Simulation summary

With r2SCAN ΔSCF, we obtain for an O atom (of a hydroxyl; neighbours In at 2.18 Å (which has 3 O), In at 2.38 Å (6 O), In at 2.42 Å (5 O); H at 0.969 Å; 0.97 Å from the defect) at interstitial H (charge -1; as a hydroxyl; nearest metals Ga at 2.6 Å, In at 2.7 Å, In at 2.7 Å, In at 2.9 Å and Zn at 3.0 Å) in low-density a-InGaZnO$_4$ (ρ = 5.24 g/cm³) (remark: a learned potential made the glass; metals trap two of the electrons, and in HSE06 such forms are almost never as stable as charge +1; includes a lasting rearrangement of the glass; without the cell's charged background, about 0.2 eV higher per unit of positive charge) an O 1s binding energy relative to the average for oxygen in the defect-free film of 0.96 eV.

With PBEsol ΔSCF on HSE06 geometries, we obtain for an O atom (bonded to 1 H at 0.98 Å, 1 Ga at 1.86 Å and 1 In at 2.10 Å; bonded to the added H; 1.3 Å into the amorphous InGaZnO4 from the interface) at an O vacancy with added 2 H (charge +4; 0.8 Å into the amorphous SiO2 from the interface) in a stack of a-SiO$_2$/a-InGaZnO$_4$ stack (remark: atoms' shifts narrowly missed their lab check; one small model of the interface; includes a wider rearrangement of the stack; the passivant doesn't stay bonded at the defect) an O 1s core-level shift (CLS) referenced to the same atom in the defect-free cell of 2.47 eV, an initial-state O 1s binding energy shift relative to the same atom in the defect-free structure of 1.78 eV and a final-state contribution to the O 1s core-level shift relative to the same atom without the defect of 0.69 eV.

With HSE06 ΔSCF on r2SCAN geometries, we obtain for an O atom (of a hydroxyl; neighbours Zn at 1.98 Å (which has 4 O), Ga at 2.08 Å (5 O), In at 2.21 Å (5 O); H at 1.016 Å; 1.02 Å from the defect) at interstitial H (charge -1; as a hydroxyl; nearest metals Zn at 2.2 Å, Ga at 2.5 Å, Ga at 2.7 Å, In at 2.8 Å and Ga at 3.0 Å) in a-In–Ga–Zn–O with cation ratio In:Ga:Zn = 1:3:2 (remark: a learned potential made the glass; it may ionize in a larger cell; metals trap two of the electrons, and in HSE06 such forms are almost never as stable as charge +1; includes a lasting rearrangement of the glass; without the cell's charged background, about 0.2 eV higher per unit of positive charge) an O 1s binding energy relative to the average for oxygen in the defect-free film of 0.40 eV.

With PBEsol ΔSCF on HSE06 geometries, we obtain for an O atom (bonded to 2 Si at 1.62 to 1.67 Å with an angle of 129°; 1.9 Å from the defect's centre; 5.2 Å into the amorphous Si4O5N2 from the interface) at a Si dangling bond (backed by two N and one O) with added F (charge 0; 4.1 Å into the amorphous Si4O5N2 from the interface) in a stack of Si$_4$O$_5$N$_2$ film on the Si(001) substrate (remark: atoms' shifts narrowly missed their lab check; one small model of the interface) an O 1s core-level shift (CLS) referenced to the same atom in the defect-free cell of 0.30 eV, an initial-state O 1s binding energy shift relative to the same atom in the defect-free structure of 0.17 eV and a final-state contribution to the O 1s core-level shift relative to the same atom without the defect of 0.13 eV.